Simulation summary

With DFT (PBEsol), we obtain for a (100)-oriented tetragonal Na$_{2}$MgSnSe$_{4}$ surface [I$\bar{4}$] (6.9 Å film) an electron affinity of 3.9 eV.